First-principles data

Crystal; Symmetry; measured; Functional; Computed E_gap [eV]
SrHfO3; P4/mbm; SrHfO3 (cubic perovskite, Pm-3m): band gap 6.1 eV; HSE06; 4.83